First-principles data

| compound | symmetry | case | functional | remark | result |
|---|---|---|---|---|---|
| LaPtAs | I4_1md, #109 | (1 1 0) surface, 7.4 Å thick film | r2SCAN | - | average nearest-neighbor distance ⟨d_NN⟩ 2.667 Å; z_max − z_min of the slab's atomic positions 6.281 Å; minimum interatomic distance 2.452 Å |
| CsTiO6I | P312, #149 | neutral interstitial Ar atom, 27-atom host supercell, chemical potentials taken from the elemental phases | r2SCAN+D3(BJ)-ATM | - | ΔE_f 0.69 eV |
| SrS2 | C2/c, #15 | (0 1 0) surface, 4.5 Å thick film | optB88-vdW | - | conduction band minimum below the vacuum level 3.29 eV |
| VSnSSe3 | Pm, #6 | - | r2SCAN+D3(BJ) | - | DOS within ~0.2 eV of E_F 0.392 states/eV per atom; degree of spin polarisation around E_F 61.61 %; max. atomic spin moment m_s 1.345 μB |
| SrMo6PS7 | P1, #1 | dopants close together | CHGNet 0.3.0 (machine-learned potential) | doubtful: the cells may differ in a second way, such as a distortion that only some of them made, so their differences needn't come from the stated change | pair binding energy (negative = bound) -0.302 eV |
| ScHf5N5 | P-1 | neutral Hf vacancy (site 3 of 3), 33-atom cell | HSE06 | - | DOS within ~0.4 eV of E_F 0.248 states/eV per atom |
| CsRbNaYCl6 | F-43m, #216 | - | PBEsol | - | electron effective mass m* 1.38 m_e |
| Au4Pd3 | Immm, #71 | - | r2SCAN | - | DOS within ~0.4 eV of E_F 0.597 states/eV per atom; shear modulus (VRH average) 40.93 GPa; modulus of elasticity (Hill average) 113.5 GPa; Hill-averaged Poisson ratio 0.387; isotropic aggregate V_P 3.718 km s⁻¹; polycrystalline transverse sound velocity 1.596 km s⁻¹ |